First-principles data

## cubic Hf₃N₄ (space group I4̄3d, #220)
r2SCAN results
share of the heat-carrying phonons' scattering that is by four-phonon collisions in r2SCAN at 300 K: 4.84 %